According to DD-RSH-CAM, Ce on Si's site in zinc-blende GeSi (space group F-43m) (remark: not converged with the cell's size; less sure for a partly filled d or f shell; a charge may not be stable; not checked against measurements) has a transition level ε(0/+) measured from the VBM of 0.45 eV, a transition level ε(0/+) measured down from the CBM of 0.56 eV, a transition level ε(-/0) measured from the VBM of 0.47 eV and a transition level ε(-/0) measured down from the CBM of 0.53 eV.

According to DFT-PBEsol, perovskite BaTiO3 with 2 Na for Ba and 2 Nb for Ti in 8 formula units (one quasi-random cell, stress-free, space group Cm, pseudocubic axes a ≤ b ≤ c, single domain at 0 K and fixed strain) (remark: the same calculation in r2SCAN+rVV10 missed its lab check; the cell is polar, so this may be a frozen ferroelectric's response) has a lowest principal static dielectric constant of 39.8, a principal static dielectric constant ε2 (ε1 ≤ ε2 ≤ ε3) of 103 and a static dielectric constant εs (largest principal component) of 160.

According to DFT-PBEsol, the band of the bend of OH bonded to Mg and Si (one mode per cell) at the reacting site after the step O-SiMe3* + MgCp2 → O-Mg(C5H5)* + Si(C5H5)Me3 (earlier: SiMe3(NMe2) binds at O-H and loses NMe2 as HNMe2) on α-cristobalite SiO2(101) with 4.9 single silanols per nm² (1.6 nm² cell) (remark: not checked against measurements; the product may have lower forms) has an IIR per cell (E ⊥ surface) of 84 km/mol.

At the HSE06-D3//r²SCAN+rVV10 level, TaCl5 adsorbed on chlorinated m-HfO2(-111) (2.3 nm⁻² terminal Cl, 6.9 nm⁻² bridging Cl) (coverage 0.76 per nm², intact) (remark: not checked against measurements) shows an E_slab+ads − E_slab − E_ads,free of -0.94 eV.

According to TASK, a missing Si atom close to the Al2O3/Si(001) heterointerface (3.0 Å into the Si from interface 2, the lower (001) face of Si against Al2O3, at a site bonded to 4 Si) (remark: one site in one model; includes a wider rearrangement of the stack; not converged with the cell's size; the same calculation in HSE06 missed its lab check) has a U_eff (q = -2) of 0.62 eV.

According to HSE06 on r²SCAN geometries, an O atom (neighbours Ga at 1.88 Å (which has 5 O), Ga at 1.88 Å (5 O), Ga at 1.93 Å (5 O); 3.79 Å from the defect) at interstitial H (charge -1; as H on metal; nearest metals Ga at 1.6 Å, Ga at 2.1 Å, Ga at 2.5 Å, Ga at 3.0 Å and Ga at 3.7 Å) in amorphous Ga-Zn mixed oxide with a molar Ga-to-Zn ratio of 5:1 (remark: such values missed their lab check; a learned potential made the glass; usually not the lowest form at this charge; includes a lasting rearrangement of the glass) has a ¹⁷O NMR quadrupolar coupling parameter C_Q of 4.53 MHz and a quadrupole asymmetry parameter η of 0.37.

At the r²SCAN-D4/SMD//B3LYP-D4 level, the aqueous cleavage of the Si-Si bond of SiH(OSiH3)2-SiH3 (a cluster model of silicon's native oxide) by water (helped by NH3) (3 further explicit waters, etchant at 1 mol/L, associative path) (remark: this method missed its lab check; the change with temperature is unreliable) shows a log10(k_Eyring/s⁻¹) per bond at 80 °C with 1 mol/L etchant of 4.0.

According to B2GP-PLYP-D3(BJ)//ωB97X-D3(BJ), gaseous CoFCl(tmeda) (name: chlorofluoro(tetramethylethylenediamine)cobalt) (remark: not checked against measurements; spin-contaminated) has an adiabatic electron affinity (optimised anion fragmented but still loosely held together) of 0.11 eV and a VDE of the anion (dissociated into weakly bound fragments) of 2.47 eV.

According to DD-r²SCAN, a defect pair of a F atom occupying an O lattice site and a H interstitial defect in ordered Hf0.5Zr0.5O2 (space group Pc) (on the O site with 1 Hf + 2 Zr neighbours at a mean 2.11 Å, net spin 0 μB at charge +2 and 1 μB at charge +1) (remark: one charge is never the lowest (negative U); the pair isn't bound at some charges; such values missed their lab check) has a structural relaxation energy of the q = +2 state from the atomic positions of the q = +1 state of 1.09 eV, a Huang–Rhys factor S for relaxation in charge state +2 from the geometry of charge state +1 of 23, an effective phonon energy ħΩ in charge state +2, along the +2/+1 configuration coordinate of 41 meV and an effective phonon energy ħΩ in charge state +1, along the +2/+1 configuration coordinate of 37 meV.

At the r²SCAN+rVV10 level, the band of the Ge-N stretch of N bonded to two C and Ge (mixed with the symmetric N-C stretch of CH3 bonded to N; one mode per cell) at the reacting site after the step Ge-H* + SiMe3(NMe2) → Ge-NMe2* + SiHMe3 on H-terminated Ge(100)-(2×1) (one H per dimer atom) (1.3 nm² cell) (remark: the product may have lower forms) shows a harmonic wavenumber of 564 cm^-1 and an ω_harm (D in place of H) of 515 cm^-1.

According to DFT-r2SCAN, a defect pair of a Mg atom occupying a Si lattice site and a Ti atom occupying a Si lattice site in 4H-SiC (4H polytype, charge -1, C1 symmetry, atom: the defect's Mg, with 4 C as neighbours) has an ωE (stiffest axis, all other atoms clamped) of 400 cm^-1, a middle principal Einstein frequency of the atom with the rest of the lattice held fixed of 381 cm^-1 and a single-atom vibrational frequency in the softest direction with all other atoms frozen of 343 cm^-1.

According to LAK on r²SCAN geometries, α-Ga2O3:Ge (R-3c) with Ge_Ga on 3.12% of Ga sites, 1.3×10²¹ cm⁻³ (periodic array of neutral dopants, at the undoped r2SCAN lattice, no spin-orbit coupling) (remark: the same calculation in HSE06 missed its lab check) has a theoretical doped-minus-undoped band gap difference using the host-like band edges of -0.099 eV.